{"formula": "LiBa7Cu4Ir4O24", "sg": "P1", "xc": "r2SCAN+U", "maximum local magnetic moment [μB]": 1.05, "magnetization [T]": 0.00, "magnitude of the spin polarization at the Fermi level [%]": 0.00, "E(lowest non-FM order) − E(FM) [meV per magnetic atom]": -18}
{"formula": "Hf₁₁MoN₁₆", "sg": "P2", "xc": "r2SCANh", "maximum local magnetic moment [μB]": 1.00, "magnetization [T]": 0.00}
{"formula": "Mn₅Ga₂B₂", "sg": "Cmce", "xc": "r2SCAN", "maximum local magnetic moment [μB]": 2.79, "magnetization [T]": 0.00, "magnitude of the spin polarization at the Fermi level [%]": 0.00, "E(lowest non-FM order) − E(FM) [meV per magnetic atom]": -69}
{"formula": "Co₂SeS₃", "sg": "Pm", "xc": "r2SCAN", "maximum local magnetic moment [μB]": 1.13, "magnetization [T]": 0.26, "magnitude of the spin polarization at the Fermi level [%]": 100, "E(lowest non-FM order) − E(FM) [meV per magnetic atom]": 53}
{"formula": "LiMn₁₁Ge₁₁O₃₂(CO₄)", "sg": "P1", "xc": "HSE06", "remark": "the magnetic order is undecided", "maximum local magnetic moment [μB]": 4.23, "magnetization [T]": 0.07, "E(lowest non-FM order) − E(FM) [meV per magnetic atom]": -20}
{"formula": "Fe7Co4Ga", "sg": "P-1", "xc": "r2SCAN", "maximum local magnetic moment [μB]": 2.94, "magnetization [T]": 2.20, "magnitude of the spin polarization at the Fermi level [%]": 32, "E(lowest non-FM order) − E(FM) [meV per magnetic atom]": 120}
{"formula": "Li₂Ni₆O₇", "sg": "R-3m", "xc": "r2SCAN+U+rVV10", "maximum local magnetic moment [μB]": 1.67, "magnetization [T]": 0.00, "E(lowest non-FM order) − E(FM) [meV per magnetic atom]": -91}
{"formula": "Sc₅ZnSb₃", "sg": "P6₃/mcm", "xc": "r2SCAN+rVV10", "maximum local magnetic moment [μB]": 0.48, "magnetization [T]": 0.16, "magnitude of the spin polarization at the Fermi level [%]": 10, "E(lowest non-FM order) − E(FM) [meV per magnetic atom]": 9}
{"formula": "Ti14Nb5O4N17", "sg": "P3m1", "xc": "r2SCAN", "remark": "the magnetic order is undecided", "maximum local magnetic moment [μB]": 0.37, "magnetization [T]": 0.04, "magnitude of the spin polarization at the Fermi level [%]": 4, "E(lowest non-FM order) − E(FM) [meV per magnetic atom]": 0.0}
{"formula": "Sc₂MgN", "sg": "R-3m", "xc": "r2SCAN", "remark": "the magnetic order is undecided", "maximum local magnetic moment [μB]": 0.37, "magnetization [T]": 0.00, "magnitude of the spin polarization at the Fermi level [%]": 0.00, "E(lowest non-FM order) − E(FM) [meV per magnetic atom]": -1}
{"formula": "NiTc₂O₈", "sg": "P-3", "xc": "r2SCANh", "remark": "the magnetic order is undecided", "maximum local magnetic moment [μB]": 1.69, "magnetization [T]": 0.14, "E(lowest non-FM order) − E(FM) [meV per magnetic atom]": 0.0}
{"formula": "La12CuNi5O24", "sg": "P-1", "xc": "r2SCAN+U", "remark": "the magnetic order is undecided", "maximum local magnetic moment [μB]": 1.61, "magnetization [T]": 0.02, "E(lowest non-FM order) − E(FM) [meV per magnetic atom]": -75}
{"formula": "MnAu₃Sn₄", "sg": "P3m1", "xc": "r2SCAN", "maximum local magnetic moment [μB]": 4.27, "magnetization [T]": 0.27, "magnitude of the spin polarization at the Fermi level [%]": 1, "E(lowest non-FM order) − E(FM) [meV per magnetic atom]": 12}
{"formula": "Gd₂MgO₂Se₂", "sg": "R-3m", "xc": "r2SCAN", "maximum local magnetic moment [μB]": 6.87, "magnetization [T]": 0.00, "E(lowest non-FM order) − E(FM) [meV per magnetic atom]": -2.9}
{"formula": "NiPt₆Zn₂", "sg": "I4/mmm", "xc": "r2SCAN", "remark": "the magnetic order is undecided", "maximum local magnetic moment [μB]": 1.11, "magnetization [T]": 0.16, "magnitude of the spin polarization at the Fermi level [%]": 18, "E(lowest non-FM order) − E(FM) [meV per magnetic atom]": 3}
{"formula": "Ba₃Ti₂O₅Br₂", "sg": "I4/mmm", "xc": "r2SCAN+rVV10", "remark": "the magnetic order is undecided", "maximum local magnetic moment [μB]": 0.55, "magnetization [T]": 0.00, "magnitude of the spin polarization at the Fermi level [%]": 0.00, "E(lowest non-FM order) − E(FM) [meV per magnetic atom]": -4}